First-principles data

rev-vdW-DF2 run on α-cristobalite SiO₂(101) surface with 4.9 single silanol groups per nm², band of the O-H stretch of OH bonded to Hf and Si (one mode per cell) at the reacting site after the step O-H* + Hf(OEt)4 → O-Hf(OEt)3* + EtOH, 1.6 nm² cell (remark: not checked against measurements; the product may have lower forms) finished: IR intensity per cell with the field normal to the surface = 20 km/mol